Relaxed structures from a DFT study of a Ge dangling bond (backed by two Si and one Ge) near the interface of SiO2 on relaxed Si0.5Ge0.5(001)

They can include metastable forms and reference structures, such as a clean host or a free molecule. Learned potentials proposed many of the starting structures, and made any amorphous part.

A reaction's end (Ge47H7NO72Si89), relaxed in r2SCAN:
216
Lattice="11.1006 0 0 0 11.1006 0 0.0499 0.6202 30.3851" pbc="T T T"
O 10.337 5.602 0.188
O 10.965 0.386 0.329
O 5.346 9.184 0.437
Ge 6.627 1.157 0.544
Ge 1.656 7.306 0.501
O 3.513 10.965 0.464
Si 4.67 4.787 0.72
Si 0.963 1.498 0.838
Si 6.597 6.296 0.761
Si 9.939 10.293 0.811
Si 9.48 4.454 0.96
Si 5.84 8.3 1.732
Si 2.7 0.325 1.85
Ge 5.609 2.932 1.93
Si 2.834 5.74 1.907
Ge 0.096 8.575 1.943
Si 8.231 0.163 2.055
Ge 10.958 3.05 2.141
Si 8.157 5.654 2.37
Ge 4.118 1.589 3.313
Si 1.445 4.385 3.339
Ge 4.221 7.183 3.253
Si 6.977 9.742 3.314
Si 1.523 9.897 3.322
Ge 9.718 7.18 3.369
Ge 9.582 1.572 3.48
Si 6.904 4.162 3.581
Ge 0.026 0.125 4.716
Si 2.778 2.99 4.733
Ge 0.022 5.723 4.741
Si 2.849 8.534 4.72
Ge 5.529 11.18 4.661
Ge 5.488 5.677 4.767
Si 8.361 8.526 4.787
Si 8.309 2.918 4.946
Ge 1.423 1.561 6.116
Ge 1.453 7.128 6.116
Ge 6.983 7.076 6.125
Si 4.157 9.88 6.135
Ge 6.923 1.455 6.179
Si 4.099 4.332 6.171
Si 9.724 4.347 6.173
Si 9.72 9.884 6.153
Ge 5.538 2.948 7.529
Ge 0.031 2.969 7.535
Si 2.753 5.694 7.539
Si 8.337 5.685 7.538
Ge 0.033 8.523 7.534
Ge 5.576 8.521 7.511
Si 2.785 11.239 7.511
Si 8.341 11.206 7.549
Ge 4.128 1.543 8.927
Ge 9.705 1.541 8.911
Si 1.419 4.329 8.933
Si 6.981 4.306 8.913
Ge 4.147 7.103 8.896
Ge 9.694 7.101 8.918
Si 1.442 9.884 8.927
Si 6.979 9.864 8.925
Si 2.788 2.975 10.304
Si 8.354 2.951 10.295
Ge 5.555 5.679 10.284
Ge 11.091 5.666 10.311
Si 2.8 8.506 10.303
Si 8.32 8.508 10.298
Ge 0.028 11.241 10.321
Ge 5.577 11.242 10.31
Ge 1.448 1.583 11.718
Ge 7.004 1.569 11.713
Si 4.147 4.328 11.685
Si 9.692 4.296 11.705
Ge 1.432 7.066 11.682
Ge 6.959 7.096 11.689
Si 4.171 9.868 11.681
Si 9.682 9.864 11.661
Si 8.31 5.66 13.048
Ge 11.07 8.472 13.012
Ge 0.03 2.992 13.133
Ge 5.598 3.037 13.079
Si 2.77 5.635 13.096
Ge 5.539 8.498 13.101
Si 8.366 11.226 13.078
Si 2.846 11.254 13.05
Si 1.393 9.876 14.288
Ge 4.258 1.569 14.448
Ge 9.705 6.991 14.429
Si 7.024 9.831 14.441
Ge 9.705 1.56 14.489
Si 6.936 4.44 14.529
Ge 4.072 7.078 14.48
Si 1.454 4.306 14.585
Si 2.627 8.511 15.741
Si 8.321 3.02 15.812
Si 8.384 8.447 15.793
Ge 0.084 11.207 15.794
Ge 5.712 11.229 15.841
Si 2.827 2.857 15.919
Ge 0.052 5.727 15.978
Ge 5.511 5.833 15.977
Ge 3.745 10.24 16.893
Si 2.009 0.839 17.002
Si 10.194 9.393 16.967
Si 0.837 7.742 17.099
Si 7.143 1.553 17.175
Ge 9.82 4.136 17.333
Si 4.226 4.256 17.266
Si 6.951 7.302 17.294
H 10.813 3.066 17.808
O 8.383 0.916 18.079
O 7.609 6.153 18.235
Si 5.503 2.626 18.432
O 3.281 5.078 18.378
O 6.402 8.445 18.353
H 3.937 9.849 18.352
O 9.806 9.825 18.515
O 1.829 0.75 18.665
O 1.06 7.64 18.746
O 4.336 1.538 18.828
Si 8.792 5.431 19.063
Si 8.929 10.994 19.208
O 0.873 5.173 19.533
Si 2.904 1.548 19.582
Si 2.37 4.592 19.632
O 9.823 6.592 19.558
O 2.259 3.009 19.658
O 6.169 3.095 19.837
Si 0.317 6.669 19.809
Si 6.576 9.091 19.831
O 7.606 10.332 19.87
O 9.874 0.663 20.297
O 8.118 4.752 20.382
O 5.133 9.619 20.374
Si 6.672 4.207 20.879
O 5.562 5.38 20.915
O 7.11 7.979 20.904
O 3.181 1.02 21.068
O 2.968 5.037 21.054
O 3.936 7.425 21.156
O 0.611 7.123 21.32
Si 4.203 5.897 21.61
Si 4.355 8.911 21.618
Si 10.428 11.39 21.78
O 9.943 9.867 21.996
O 3.053 9.734 22.079
O 0.928 11.407 22.058
O 6.806 3.488 22.306
Si 2.528 11.261 22.257
Si 6.881 7.966 22.513
O 5.473 8.74 22.807
O 9.739 1.258 22.863
Si 0.583 6.887 22.913
O 6.864 6.454 23.068
O 4.236 5.729 23.217
O 8.067 8.672 23.314
O 11.081 5.455 23.351
Si 9.603 9.101 23.367
O 2.074 7.046 23.477
O 10.693 7.957 23.59
O 3.059 0.663 23.7
Si 6.504 3.073 23.832
O 5.086 2.329 23.988
O 9.679 3.499 24.119
Si 9.206 1.981 24.199
O 7.597 1.968 24.272
Si 3.216 6.323 24.355
Si 10.103 4.974 24.542
Si 7.193 5.932 24.571
O 9.695 10.051 24.635
O 6.603 4.428 24.733
O 8.799 5.912 24.718
Si 3.991 1.442 24.774
O 2.732 5.063 25.23
O 4.028 7.393 25.251
O 9.759 1.318 25.572
O 3.039 2.473 25.566
O 6.586 6.984 25.653
H 1.505 8.615 25.711
Si 10.173 10.893 25.885
O 4.679 11.545 25.868
O 10.85 4.952 25.967
N 1.339 7.709 26.129
O 0.683 10.798 26.053
Si 3.113 3.912 26.28
H 0.345 7.631 26.299
Si 5.221 7.574 26.323
O 5.272 9.136 26.771
O 4.561 4.175 26.95
H 1.8 7.697 27.03
Si 4.506 10.526 27.129
O 9.494 10.262 27.216
O 2.915 10.256 27.313
O 2.103 3.9 27.52
Si 10.566 4.932 27.548
Si 1.47 10.935 27.467
O 4.949 6.688 27.655
O 1.498 1.387 27.843
O 9.061 5.461 27.85
O 10.79 3.425 28.14
Si 5.114 5.139 28.118
O 6.649 4.673 28.312
O 0.496 5.956 28.281
Si 1.208 2.873 28.364
Si 10.162 9.695 28.577
O 0.626 10.151 28.603
O 5.005 11.137 28.563
O 10.193 8.092 28.716
Si 7.933 5.351 29.001
Si 0.103 7.023 29.436
O 4.348 4.997 29.54
H 7.388 2.282 29.683
O 7.426 6.767 29.659
O 9.339 10.321 29.812
O 1.607 2.913 29.922
O 8.549 4.413 30.191
Si 5.031 11.26 30.204
H 2.739 8.908 30.338

A reaction's end (Ge47H7NO72Si89), relaxed in r2SCAN:
216
Lattice="11.1006 0 0 0 11.1006 0 0.0499 0.6202 30.3851" pbc="T T T"
H 2.729 8.298 0.114
O 10.331 5.888 0.214
O 10.891 0.351 0.334
O 5.348 9.229 0.439
O 3.514 11.017 0.439
Ge 6.641 1.188 0.537
Ge 1.65 7.31 0.596
Si 0.898 1.487 0.744
Si 4.654 4.832 0.742
Si 6.596 6.333 0.744
Si 9.917 10.227 0.837
Si 9.573 4.637 0.901
Si 5.842 8.334 1.728
Si 2.669 0.374 1.806
Ge 5.612 2.963 1.918
Si 8.226 0.169 2.049
Ge 10.99 3.122 2.049
Si 2.85 5.768 1.976
Ge 0.102 8.581 2.007
Si 8.166 5.692 2.349
Ge 4.101 1.621 3.288
Si 1.453 4.39 3.35
Ge 4.243 7.224 3.276
Si 6.969 9.771 3.323
Si 1.53 9.948 3.325
Ge 9.606 1.633 3.411
Ge 9.704 7.205 3.397
Si 6.916 4.199 3.561
Ge 5.514 0.111 4.649
Ge 0.029 0.187 4.695
Si 2.787 3.013 4.741
Ge 0.02 5.738 4.742
Si 2.858 8.581 4.723
Ge 5.512 5.712 4.771
Si 8.357 8.564 4.802
Si 8.326 2.946 4.913
Ge 1.428 1.591 6.121
Ge 6.992 7.109 6.14
Ge 1.458 7.158 6.103
Si 4.16 9.916 6.144
Si 9.727 9.935 6.141
Ge 6.931 1.489 6.153
Si 4.113 4.365 6.166
Si 9.726 4.368 6.172
Si 2.788 0.17 7.516
Ge 0.037 3 7.537
Ge 5.553 2.98 7.519
Si 2.761 5.728 7.531
Si 8.347 5.713 7.541
Ge 0.039 8.561 7.519
Ge 5.581 8.554 7.516
Si 8.344 11.244 7.539
Ge 4.139 1.578 8.922
Ge 9.708 1.574 8.909
Si 6.988 4.337 8.913
Si 1.427 4.364 8.928
Ge 4.151 7.135 8.896
Ge 9.706 7.137 8.912
Si 1.446 9.912 8.926
Si 6.987 9.899 8.922
Si 2.797 3.008 10.3
Si 8.362 2.984 10.295
Ge 5.56 5.71 10.281
Ge 11.101 5.701 10.307
Si 2.805 8.536 10.304
Si 8.328 8.541 10.294
Ge 0.031 11.271 10.317
Ge 5.583 11.274 10.308
Ge 1.454 1.614 11.713
Ge 7.01 1.601 11.709
Si 9.701 4.33 11.704
Si 4.154 4.361 11.684
Ge 1.441 7.095 11.683
Ge 6.967 7.126 11.686
Si 4.177 9.899 11.679
Si 9.689 9.895 11.66
Si 8.317 5.691 13.05
Ge 11.077 8.501 13.008
Si 2.85 11.283 13.049
Ge 0.039 3.025 13.132
Ge 5.605 3.068 13.076
Si 2.778 5.665 13.099
Ge 5.546 8.527 13.099
Si 8.373 11.261 13.075
Si 1.396 9.901 14.287
Ge 4.263 1.601 14.443
Ge 9.716 7.023 14.428
Si 7.033 9.864 14.434
Ge 9.711 1.595 14.49
Si 6.944 4.465 14.53
Ge 4.081 7.107 14.484
Si 1.463 4.338 14.587
Si 2.63 8.537 15.743
Si 8.329 3.052 15.823
Si 8.395 8.482 15.786
Ge 0.085 11.234 15.79
Ge 5.718 11.259 15.831
Si 2.834 2.885 15.92
Ge 0.061 5.763 15.982
Ge 5.519 5.856 15.979
Ge 3.753 10.271 16.881
Si 2.013 0.862 16.99
Si 10.199 9.425 16.975
Si 0.843 7.775 17.113
Si 7.141 1.577 17.173
Ge 9.825 4.181 17.343
Si 4.231 4.281 17.272
Si 6.962 7.333 17.277
H 10.815 3.111 17.828
O 8.364 0.933 18.095
O 7.641 6.223 18.249
O 6.383 8.483 18.315
H 3.939 9.889 18.343
Si 5.506 2.648 18.435
O 3.276 5.088 18.391
O 9.808 9.856 18.525
O 1.829 0.751 18.654
O 4.328 1.572 18.832
O 1.065 7.673 18.765
Si 8.808 5.482 19.08
Si 8.915 11.012 19.22
Si 2.891 1.561 19.572
O 2.218 3.011 19.645
Si 2.353 4.592 19.631
O 0.871 5.206 19.554
O 9.836 6.629 19.624
O 6.192 3.091 19.842
Si 0.336 6.708 19.84
Si 6.555 9.1 19.802
O 7.598 10.327 19.879
O 9.846 0.689 20.316
O 5.11 9.625 20.347
O 8.116 4.788 20.382
Si 6.689 4.207 20.881
O 5.55 5.356 20.924
O 7.054 7.955 20.858
O 3.171 1.032 21.059
O 2.959 5.007 21.063
O 3.899 7.415 21.106
O 0.679 7.161 21.351
Si 4.185 5.896 21.578
Si 4.32 8.905 21.573
Si 10.417 11.425 21.794
O 3.021 9.727 22.038
O 9.901 9.918 22.033
O 0.92 11.408 22.044
Si 2.517 11.259 22.237
O 6.868 3.486 22.306
Si 6.83 7.937 22.465
O 5.423 8.71 22.771
O 9.783 1.324 22.884
Si 0.563 6.941 22.942
O 6.808 6.432 23.036
O 4.187 5.783 23.195
O 11.073 5.494 23.341
O 8.016 8.641 23.252
Si 9.529 9.114 23.369
O 10.639 7.989 23.594
O 3.065 0.647 23.679
O 1.993 7.134 23.662
Si 6.549 3.055 23.826
O 5.174 2.224 23.927
O 7.694 2.042 24.335
Si 9.304 1.999 24.267
O 9.858 3.49 24.293
Si 3.226 6.365 24.357
Si 7.151 5.915 24.537
Si 10.13 5.032 24.571
O 8.752 5.866 24.645
Si 4.02 1.431 24.728
O 6.527 4.424 24.717
O 9.509 10.022 24.671
O 2.73 5.143 25.275
O 3.989 7.432 25.297
O 3.108 2.545 25.445
O 9.854 1.254 25.592
O 6.559 6.979 25.617
Si 10.134 10.8 25.898
O 4.645 11.547 25.869
O 10.862 5.221 25.999
O 0.637 10.53 26.011
Si 3.112 3.925 26.258
Si 5.228 7.585 26.33
O 5.29 9.143 26.78
H 1.384 7.336 26.947
O 4.523 4.185 26.999
Si 4.498 10.525 27.127
O 2.908 10.197 27.296
O 9.461 10.264 27.266
O 2.031 3.86 27.427
Si 1.443 10.864 27.383
Si 10.437 4.858 27.525
O 1.465 1.347 27.567
O 8.917 5.393 27.724
O 4.963 6.689 27.657
O 10.664 3.263 27.825
N 1.768 7.449 27.882
H 2.253 8.34 27.922
H 2.469 6.723 27.997
Si 1.088 2.79 28.168
Si 5.08 5.145 28.17
O 6.582 4.635 28.445
O 10.317 8.037 28.543
O 0.312 5.585 28.559
Si 10.184 9.636 28.576
O 0.629 10.191 28.606
O 4.981 11.153 28.551
Si 7.911 5.37 28.994
Si 0.278 7.031 29.33
O 4.249 5.082 29.559
O 7.404 6.797 29.625
H 7.427 2.323 29.692
O 1.447 2.79 29.732
O 9.365 10.156 29.861
O 8.672 4.509 30.148
Si 5.033 11.299 30.195

A reaction's end (Ge47H7NO72Si89), relaxed in r2SCAN:
216
Lattice="11.1006 0 0 0 11.1006 0 0.0499 0.6202 30.3851" pbc="T T T"
O 10.38 5.51 0.122
O 10.922 0.438 0.361
Ge 1.698 7.155 0.431
O 5.59 9.217 0.395
Ge 6.751 1.17 0.517
O 3.781 11.051 0.624
Si 4.71 4.756 0.749
Si 1.002 1.481 0.832
Si 6.629 6.281 0.777
Si 9.962 10.278 0.806
Si 9.506 4.418 0.944
Si 5.92 8.314 1.731
Si 2.777 0.356 1.877
Ge 5.685 2.909 1.929
Si 2.864 5.686 1.936
Ge 0.19 8.568 1.884
Si 8.275 0.142 2.075
Ge 11.005 3.039 2.141
Si 8.219 5.653 2.364
Ge 4.244 7.202 3.226
Ge 4.165 1.623 3.346
Ge 9.783 7.2 3.34
Si 7.01 9.746 3.342
Si 1.571 9.904 3.308
Si 1.468 4.371 3.373
Ge 9.628 1.562 3.483
Si 6.954 4.168 3.576
Ge 0.07 0.118 4.716
Ge 0.048 5.734 4.747
Ge 5.523 5.687 4.747
Si 2.879 8.538 4.718
Ge 5.557 11.185 4.678
Si 2.818 3.002 4.765
Si 8.413 8.523 4.784
Si 8.35 2.915 4.945
Ge 1.46 1.554 6.124
Ge 1.486 7.133 6.119
Ge 7.021 7.077 6.117
Si 4.185 9.879 6.142
Ge 6.958 1.46 6.184
Si 9.755 4.349 6.177
Si 4.139 4.354 6.179
Si 9.759 9.886 6.157
Ge 0.064 2.969 7.536
Ge 5.571 2.955 7.532
Si 2.786 5.705 7.547
Si 8.363 5.684 7.54
Ge 0.065 8.525 7.54
Ge 5.612 8.519 7.509
Si 2.815 11.235 7.522
Si 8.374 11.207 7.551
Ge 4.157 1.549 8.93
Ge 9.733 1.546 8.914
Si 1.448 4.332 8.934
Si 7.007 4.311 8.919
Ge 4.178 7.112 8.902
Ge 9.719 7.103 8.92
Si 1.468 9.885 8.936
Si 7.007 9.866 8.927
Si 2.812 2.977 10.309
Si 8.379 2.954 10.298
Ge 5.578 5.682 10.29
Ge 11.114 5.665 10.312
Si 2.826 8.509 10.31
Si 8.344 8.51 10.302
Ge 0.051 11.244 10.326
Ge 5.602 11.244 10.312
Ge 1.467 1.587 11.723
Ge 7.025 1.573 11.714
Si 4.167 4.333 11.69
Si 9.713 4.298 11.71
Ge 1.454 7.066 11.684
Ge 6.98 7.099 11.694
Si 4.191 9.874 11.686
Si 9.703 9.868 11.666
Ge 11.088 8.471 13.013
Ge 0.046 2.994 13.141
Ge 5.617 3.038 13.082
Si 2.786 5.636 13.103
Si 8.328 5.661 13.054
Ge 5.556 8.499 13.105
Si 8.385 11.232 13.082
Si 2.86 11.255 13.056
Si 1.405 9.874 14.294
Ge 4.269 1.574 14.447
Ge 9.723 6.993 14.433
Si 7.039 9.837 14.437
Ge 9.717 1.568 14.5
Si 6.951 4.439 14.535
Ge 4.086 7.081 14.487
Si 1.466 4.311 14.593
Si 8.331 3.026 15.83
Si 2.636 8.509 15.751
Si 8.395 8.45 15.787
Ge 0.09 11.204 15.798
Ge 5.72 11.231 15.833
Si 2.834 2.855 15.922
Ge 0.064 5.732 15.993
Ge 5.521 5.827 15.983
Ge 3.758 10.243 16.887
Si 2.017 0.833 17
Si 10.198 9.391 16.974
Si 0.846 7.747 17.119
Si 7.134 1.552 17.173
Si 4.224 4.254 17.271
Si 6.957 7.309 17.284
Ge 9.823 4.153 17.357
H 10.812 3.082 17.84
O 8.363 0.901 18.082
O 7.636 6.195 18.25
O 6.375 8.455 18.323
H 3.947 9.864 18.349
Si 5.499 2.627 18.434
O 3.274 5.065 18.391
O 9.79 9.814 18.52
O 1.835 0.724 18.662
O 1.066 7.654 18.771
O 4.331 1.55 18.859
Si 8.803 5.462 19.09
Si 8.905 10.979 19.21
Si 2.887 1.541 19.587
O 2.212 2.992 19.639
Si 2.35 4.572 19.632
O 0.868 5.187 19.55
O 9.834 6.612 19.616
O 6.187 3.111 19.822
Si 0.332 6.687 19.844
Si 6.541 9.08 19.81
O 7.582 10.311 19.872
O 9.848 0.655 20.294
O 8.107 4.788 20.399
O 5.095 9.602 20.355
Si 6.665 4.22 20.877
O 5.535 5.377 20.917
O 7.048 7.944 20.87
O 3.147 1.022 21.08
O 2.954 4.982 21.066
O 3.86 7.405 21.116
O 0.663 7.132 21.357
Si 4.165 5.889 21.589
Si 4.299 8.889 21.583
Si 10.397 11.377 21.778
O 3.004 9.717 22.05
O 9.912 9.851 21.981
O 0.894 11.399 22.066
O 6.8 3.487 22.297
Si 2.493 11.246 22.258
Si 6.82 7.929 22.477
O 5.403 8.686 22.779
O 9.697 1.241 22.856
Si 0.522 6.889 22.944
O 6.82 6.422 23.046
O 4.178 5.775 23.204
O 10.993 5.447 23.303
O 7.997 8.656 23.261
Si 9.526 9.093 23.344
O 10.605 7.946 23.594
O 3.042 0.624 23.703
O 1.947 7.046 23.674
Si 6.472 3.055 23.812
O 5.051 2.31 23.93
O 9.624 3.478 24.102
Si 9.164 1.958 24.195
O 7.554 1.948 24.27
Si 3.186 6.297 24.376
Si 10.038 4.957 24.511
Si 7.13 5.912 24.557
O 9.55 10.057 24.602
O 6.533 4.409 24.721
O 8.732 5.885 24.717
Si 3.994 1.41 24.754
O 2.714 5.024 25.238
O 3.922 7.362 25.337
O 9.726 1.299 25.566
O 3.056 2.433 25.574
O 6.504 6.973 25.617
Si 10.106 10.855 25.848
O 4.728 11.536 25.839
O 10.824 4.946 25.915
O 0.62 10.713 25.942
Si 3.106 3.871 26.29
Si 5.17 7.56 26.349
O 5.229 9.122 26.788
O 4.538 4.169 26.973
Si 4.503 10.544 27.115
O 9.434 10.228 27.185
O 2.897 10.322 27.231
Si 1.406 10.893 27.349
O 2.07 3.836 27.501
Si 10.547 4.959 27.498
O 4.957 6.677 27.691
O 1.297 1.337 27.766
O 9.044 5.472 27.828
O 10.755 3.47 28.138
Si 5.112 5.122 28.141
O 0.491 6.019 28.151
Si 1.139 2.83 28.329
O 6.649 4.654 28.312
O 0.606 10 28.434
Si 10.12 9.652 28.535
O 4.996 11.145 28.554
O 10.101 8.06 28.759
H 2.915 8.68 28.93
Si 7.934 5.342 28.996
Si 0.081 6.997 29.378
O 4.362 4.977 29.569
H 7.582 2.305 29.707
O 7.424 6.754 29.658
O 9.377 10.354 29.78
O 1.611 2.833 29.866
N 3.115 8.663 29.923
H 4.017 8.219 30.046
O 8.547 4.404 30.185
Si 5.174 11.279 30.193
H 2.163 10.46 30.307
H 1.527 10.839 30.364

A reaction's end (Ge47H7NO72Si89), relaxed in HSE06:
216
Lattice="11.1006 0 0 0 11.1006 0 0.0499 0.6202 30.3851" pbc="T T T"
O 10.379 5.587 0.212
O 10.93 0.358 0.364
Ge 1.677 7.311 0.542
O 5.359 9.189 0.452
O 3.529 10.964 0.487
Ge 6.638 1.163 0.56
Si 4.693 4.811 0.746
Si 0.942 1.474 0.799
Si 6.614 6.311 0.796
Si 9.924 10.262 0.852
Si 9.496 4.457 0.978
Si 2.692 0.34 1.845
Si 5.844 8.313 1.752
Ge 5.617 2.939 1.941
Si 2.852 5.744 1.937
Ge 0.103 8.567 1.979
Si 8.225 0.16 2.079
Ge 10.98 3.041 2.133
Si 8.174 5.656 2.389
Ge 4.109 1.606 3.317
Si 1.451 4.385 3.349
Ge 4.227 7.2 3.271
Si 6.97 9.749 3.337
Si 1.527 9.915 3.334
Ge 9.72 7.185 3.397
Ge 9.59 1.578 3.482
Si 6.909 4.168 3.592
Ge 0.025 0.134 4.726
Si 2.777 3.002 4.746
Si 2.85 8.551 4.731
Ge 5.517 11.191 4.667
Ge 0.023 5.722 4.753
Ge 5.494 5.688 4.774
Si 8.357 8.536 4.805
Si 8.315 2.924 4.951
Ge 1.419 1.572 6.126
Ge 1.452 7.14 6.121
Ge 6.98 7.085 6.138
Si 4.149 9.896 6.148
Ge 6.918 1.465 6.181
Si 4.097 4.348 6.177
Si 9.719 4.355 6.184
Si 9.715 9.898 6.163
Ge 0.025 2.98 7.544
Ge 5.535 2.963 7.531
Si 2.75 5.708 7.544
Si 8.332 5.694 7.546
Ge 0.027 8.534 7.538
Ge 5.57 8.534 7.518
Si 2.777 11.251 7.521
Si 8.334 11.217 7.554
Ge 4.12 1.561 8.931
Ge 9.694 1.556 8.917
Si 1.412 4.346 8.935
Si 6.972 4.321 8.918
Ge 4.137 7.121 8.902
Ge 9.685 7.116 8.923
Si 1.432 9.898 8.932
Si 6.971 9.878 8.929
Si 2.776 2.993 10.306
Si 8.343 2.968 10.297
Ge 5.543 5.695 10.287
Ge 11.082 5.681 10.312
Si 2.788 8.524 10.307
Si 8.308 8.523 10.3
Ge 0.017 11.255 10.324
Ge 5.567 11.258 10.31
Ge 1.435 1.602 11.72
Ge 6.989 1.587 11.712
Si 4.13 4.347 11.685
Si 9.678 4.315 11.704
Ge 1.418 7.084 11.683
Ge 6.943 7.114 11.693
Si 4.155 9.89 11.681
Si 9.665 9.881 11.66
Si 8.293 5.674 13.046
Ge 11.052 8.491 13.01
Ge 11.113 3.012 13.133
Ge 5.581 3.054 13.076
Si 2.751 5.652 13.094
Ge 5.519 8.519 13.102
Si 8.35 11.244 13.073
Si 2.834 11.276 13.052
Si 1.375 9.901 14.28
Ge 9.683 7.012 14.422
Si 7.004 9.859 14.436
Ge 4.24 1.594 14.454
Ge 9.682 1.581 14.484
Si 6.918 4.453 14.526
Ge 4.046 7.101 14.476
Si 1.434 4.33 14.584
Si 2.598 8.537 15.731
Si 8.296 3.032 15.813
Si 8.361 8.472 15.778
Ge 0.069 11.234 15.78
Ge 5.694 11.256 15.845
Si 2.809 2.888 15.919
Ge 11.119 5.744 15.971
Ge 5.488 5.847 15.961
Si 10.168 9.426 16.949
Ge 3.717 10.268 16.882
Si 1.991 0.873 16.992
Si 0.798 7.768 17.072
Si 7.117 1.58 17.193
Ge 9.794 4.145 17.332
Si 4.206 4.283 17.273
Si 6.928 7.317 17.264
H 10.788 3.075 17.805
O 8.336 0.944 18.122
O 7.591 6.166 18.191
O 6.372 8.451 18.32
H 3.903 9.872 18.34
Si 5.473 2.656 18.442
O 3.283 5.111 18.391
O 9.783 9.865 18.492
O 1.804 0.795 18.652
O 1.005 7.663 18.717
O 4.306 1.558 18.8
Si 8.74 5.437 19.054
Si 8.894 11 19.222
O 0.855 5.193 19.487
O 9.782 6.584 19.545
Si 2.884 1.585 19.568
O 2.258 3.049 19.648
Si 2.356 4.632 19.636
Si 0.277 6.676 19.77
Si 6.528 9.084 19.804
O 6.093 3.122 19.864
O 7.584 10.301 19.866
O 9.829 0.65 20.331
O 5.082 9.624 20.314
O 8.031 4.787 20.364
Si 6.616 4.214 20.918
O 7.023 7.961 20.879
O 3.169 1.064 21.054
O 2.898 5.083 21.07
O 5.481 5.34 21.064
O 3.912 7.439 21.15
O 0.565 7.134 21.277
Si 4.306 8.936 21.573
Si 4.112 5.926 21.705
Si 10.424 11.403 21.803
O 3.003 9.768 22.017
O 10.017 9.865 22.038
O 0.921 11.488 22.06
Si 2.519 11.298 22.236
O 6.872 3.458 22.316
Si 6.806 8.011 22.488
O 5.425 8.826 22.761
O 9.707 1.235 22.901
Si 0.535 6.877 22.858
O 6.786 6.53 23.106
O 8.005 8.754 23.223
O 11.1 5.415 23.299
O 4.069 5.836 23.295
Si 9.556 9.073 23.35
O 1.985 7.131 23.468
O 10.555 7.848 23.552
O 3.08 0.656 23.683
Si 6.538 3.075 23.843
O 5.185 2.215 23.961
Si 9.295 1.955 24.278
O 9.966 3.396 24.29
O 7.701 2.1 24.386
Si 10.149 4.955 24.517
Si 3.09 6.494 24.51
O 8.755 5.747 24.588
Si 7.156 5.925 24.558
O 6.484 4.455 24.704
O 9.638 9.926 24.684
Si 4.038 1.407 24.752
O 4.208 7.492 25.173
O 2.807 5.092 25.297
O 3.129 2.487 25.517
O 9.818 1.191 25.604
O 6.7 6.975 25.718
H 1.71 8.348 25.737
N 1.847 7.365 25.947
Si 10.171 10.757 25.909
O 4.671 11.504 25.873
O 10.86 5.201 25.953
H 0.94 6.913 25.982
O 0.678 10.551 26.062
Si 3.175 3.898 26.279
Si 5.314 7.595 26.322
O 5.343 9.141 26.84
H 2.237 7.294 26.879
O 4.59 4.124 27.022
Si 4.525 10.511 27.154
O 2.929 10.224 27.338
O 9.487 10.204 27.265
O 2.118 3.839 27.48
Si 10.575 4.997 27.528
Si 1.463 10.867 27.451
O 4.941 6.674 27.608
O 1.396 1.346 27.685
O 9.083 5.511 27.877
O 10.777 3.45 27.998
Si 5.137 5.148 28.132
Si 1.162 2.827 28.259
O 6.676 4.707 28.331
O 0.541 5.955 28.3
Si 10.174 9.667 28.623
O 0.635 10.145 28.639
O 4.999 11.15 28.581
O 10.24 8.068 28.743
Si 7.954 5.385 29.025
Si 0.145 7.01 29.47
O 4.378 5.053 29.56
H 7.405 2.292 29.701
O 7.439 6.789 29.693
O 1.526 2.819 29.823
O 9.341 10.271 29.856
O 8.568 4.433 30.2
Si 5.042 11.264 30.22
H 2.755 8.916 30.372
